Simulation summary

| crystal | case | method | remark | thermochemical threshold Eth(0 K) [eV] |
|---|---|---|---|---|
| gas-phase ion-pair formation e⁻ + SbH(NHMe)2 → SbH(NHMe)⁻ + NHMe⁺ (rearranged) + e⁻ | - | r²SCAN-D4//ωB97X-D3(BJ) | not checked against measurements | 7.38 |
| I-loss channel forming SiClI2⁻ in DEA to gaseous SiClI3 | - | r²SCAN-D4//ωB97X-D3(BJ) | not checked against measurements | -0.21 |
| the gas-phase dissociative electron attachment e⁻ + InMeF → InF⁻ + CH3 | - | PBE0-D3(BJ)//ωB97X-D3(BJ) | not checked against measurements | 0.25 |
| gas-phase ion-pair formation e⁻ + CuCl(vtms) → Cu(vtms)⁺ (rearranged) + Cl⁻ + e⁻ | vtms: vinyltrimethylsilane | PBE0-D3(BJ)//ωB97X-D3(BJ) | not checked against measurements | 6.99 |
| the gas-phase ion-pair formation e⁻ + GaOF → GaO⁺ + F⁻ + e⁻ | - | ωB97M-V//ωB97X-D3(BJ) | not checked against measurements; unsure, as CCSD(T) disagrees | 11.04 |
| O-loss channel forming TeOCl2⁻ in DEA to gaseous TeO2Cl2 | - | ωB97M-V//ωB97X-D3(BJ) | not checked against measurements; unsure, as CCSD(T) disagrees | -0.87 |
| dissociative electron ionisation of isolated ZnCl(OCH2CF3) to Zn(OCH2CF3)⁺ + Cl + 2e⁻ (cation rearranged) | - | PBE0-D3(BJ)//ωB97X-D3(BJ) | not checked against measurements | 12.76 |
| the gas-phase dissociative electron attachment e⁻ + GeH(GeH3) → GeH⁻ + GeH3 | - | PBE0-D3(BJ)//ωB97X-D3(BJ) | not checked against measurements | 1.12 |
| gas-phase dissociative electron attachment e⁻ + Ni(OH)(acac) → Ni(acac) + OH⁻ | acac: acetylacetonato | PBE0-D3(BJ)//ωB97X-D3(BJ) | not checked against measurements | 1.94 |
| the gas-phase dissociative electron attachment e⁻ + PtO(OH) → Pt(OH) + O⁻ | - | PBE0-D3(BJ)//ωB97X-D3(BJ) | not checked against measurements | 2.94 |
| gas-phase dissociative electron attachment e⁻ + HfCl2(NMe2) → HfCl(NMe2) + Cl⁻ | - | B2GP-PLYP-D3(BJ)//ωB97X-D3(BJ) | not checked against measurements; the spin-orbit correction may lower a closed shell slightly too much | 1.71 |
| gas-phase dissociative electron attachment e⁻ + IMe → C4H5N2⁻ (SMILES C[N+]1=[C-][N]C=C1) + CH3 | parent molecule: 1,3-dimethylimidazol-2-ylidene | B2GP-PLYP-D3(BJ)//ωB97X-D3(BJ) | not checked against measurements | 1.44 |
| the gas-phase dissociative electron attachment e⁻ + RuHF → RuH + F⁻ | - | r²SCAN-D4//ωB97X-D3(BJ) | not checked against measurements; a ground state's spin is unsure | 1.25 |
| the gas-phase dissociative ionization e⁻ + TeF → Te⁺ + F + 2 e⁻ | - | PBE0-D3(BJ)//ωB97X-D3(BJ) | not checked against measurements | 12.42 |
| gas-phase dissociative electron attachment e⁻ + GaH3(SMe2) → GaH2(SMe2) + H⁻ | - | ωB97M-V//ωB97X-D3(BJ) | not checked against measurements | 2.73 |
| gas-phase dissociative ionization e⁻ + HfMe(NMe2) → HfMe + NMe2⁺ + 2 e⁻ | - | r²SCAN-D4//ωB97X-D3(BJ) | not checked against measurements; the spin-orbit correction may lower a closed shell slightly too much; a ground state's spin is unsure; the ion is taken intact, though it has a lower isomer | 12.51 |
| gas-phase dissociative electron attachment e⁻ + MgCl(NHtBu) → Mg(NHtBu)⁻ + Cl | - | r²SCAN-D4//ωB97X-D3(BJ) | not checked against measurements | 3.85 |
| the gas-phase dissociative electron attachment e⁻ + InCl2(NH2) → InCl(NH2)⁻ + Cl | - | CCSD(T)//ωB97X-D3(BJ) | not checked against measurements | 1.23 |
| dissociative electron ionisation of an isolated SiCl2(SH) molecule giving neutral SiCl(SH), Cl⁺ and 2 outgoing electrons | - | PBE0-D3(BJ)//ωB97X-D3(BJ) | not checked against measurements | 15.94 |
| gas-phase ion-pair formation e⁻ + Ti(NH2)(NMe2) → Ti(NMe2)⁺ + NH2⁻ + e⁻ | - | r²SCAN-D4//ωB97X-D3(BJ) | not checked against measurements; a structure keeps a stray imaginary mode | 9.34 |
| gas-phase ion-pair formation e⁻ + Ge(OEt) → Ge⁻ + OEt⁺ (rearranged) + e⁻ | - | r²SCAN-D4//ωB97X-D3(BJ) | not checked against measurements | 8.59 |
| gas-phase dissociative electron attachment e⁻ + Hthd → (CH3)3CCCHC(O)C(CH3)3 + OH⁻ | parent molecule: 2,2,6,6-tetramethyl-3,5-heptanedione (enol) | ωB97M-V//ωB97X-D3(BJ) | not checked against measurements | 3.48 |
| the gas-phase ion-pair formation e⁻ + CH2Ph → C7H6⁺ (SMILES [CH]c1ccccc1) + H⁻ + e⁻ | parent molecule: benzyl radical | B2GP-PLYP-D3(BJ)//ωB97X-D3(BJ) | not checked against measurements; spin-contaminated | 11.39 |
| gas-phase ion-pair formation e⁻ + HfMeF → HfF⁺ + CH3⁻ + e⁻ | - | B2GP-PLYP-D3(BJ)//ωB97X-D3(BJ) | not checked against measurements; the spin-orbit correction may lower a closed shell slightly too much | 10.10 |
| gas-phase dissociative ionization e⁻ + IrCp(PF3) → Ir(PF3)⁺ + Cp + 2 e⁻ | - | PBE0-D3(BJ)//ωB97X-D3(BJ) | not checked against measurements; a ground state's spin is unsure | 11.52 |
| H-loss channel forming TaH3⁻ in DEA to gaseous TaH4 | - | CCSD(T)//ωB97X-D3(BJ) | not checked against measurements | 2.14 |
| gas-phase dissociative ionization e⁻ + HfMe2 → HfMe⁺ + CH3 + 2 e⁻ | - | CCSD(T)//ωB97X-D3(BJ) | not checked against measurements; the spin-orbit correction may lower a closed shell slightly too much | 9.51 |
| the gas-phase dissociative electron attachment e⁻ + Sn(OH)(OiPr) → Sn(OH) + OiPr⁻ | - | CCSD(T)//ωB97X-D3(BJ) | not checked against measurements | 1.89 |
| the gas-phase dissociative electron attachment e⁻ + SiCl2(OMe) → SiCl(OMe) + Cl⁻ | - | B2GP-PLYP-D3(BJ)//ωB97X-D3(BJ) | not checked against measurements | -0.82 |
| the gas-phase dissociative ionization e⁻ + SnMe3(O2CH) → SnMe3⁺ + O2CH + 2 e⁻ | - | ωB97M-V//ωB97X-D3(BJ) | not checked against measurements | 10.62 |
| gas-phase dissociative ionization e⁻ + Si(NH2)(OMe)3 → Si(NH2)(OMe)2⁺ + OCH3 + 2 e⁻ | - | B2GP-PLYP-D3(BJ)//ωB97X-D3(BJ) | not checked against measurements | 11.01 |
| dissociative electron ionisation of an isolated GaH2(PH3) molecule giving neutral GaH(PH3), H⁺ and 2 outgoing electrons | - | ωB97M-V//ωB97X-D3(BJ) | not checked against measurements | 15.28 |